Simulation summary

Zr4PtPd3Si3Ge (Pm, No. 6)
functional: DFT (PBE)
alloy formation enthalpy from the Pm parent compounds Zr4PtPd3Si4 and Zr4PtPd3Ge4: 3.362 meV per atom